Computed values

hexagonal CuY3SiS7 [P63], element: S, site: S3; the Bethe-Salpeter equation for an X-ray absorption spectrum (on r²SCAN's bands) (remark: at one of S's 3 sites); BSE absorption cross-section at the first S K-edge peak: 0.22 Mb
orthorhombic IrSbS [Pca21]; the Bethe-Salpeter equation for an X-ray absorption spectrum (on r²SCAN's bands); BSE absorption cross-section at the first S K-edge peak: 0.35 Mb
Sb2TeS2 [R3m]; the Bethe-Salpeter equation for an X-ray absorption spectrum (on r²SCAN's bands) (remark: at one of S's 2 sites); BSE absorption cross-section at the first S K-edge peak: 0.47 Mb
orthorhombic rubidium sulfide [Pnma]; the Bethe-Salpeter equation for an X-ray absorption spectrum (on r²SCAN's bands); BSE absorption cross-section at the first S K-edge peak: 0.22 Mb
monoclinic Bi4CaS7 [Cm]; the Bethe-Salpeter equation for an X-ray absorption spectrum (on r²SCAN's bands) (remark: at one of S's 7 sites); BSE absorption cross-section at the first S K-edge peak: 0.33 Mb
orthorhombic InAgSeS [I212121]; the Bethe-Salpeter equation for an X-ray absorption spectrum (on r²SCAN's bands); BSE absorption cross-section at the first S K-edge peak: 0.20 Mb
orthorhombic mercuric sulfate [Pmn21]; the Bethe-Salpeter equation for an X-ray absorption spectrum (on r²SCAN's bands); BSE absorption cross-section at the first S K-edge peak: 0.97 Mb
monoclinic Pr3Si2S8I [C2/c]; the Bethe-Salpeter equation for an X-ray absorption spectrum (on r²SCAN's bands) (remark: at one of S's 4 sites); BSE absorption cross-section at the first S K-edge peak: 0.28 Mb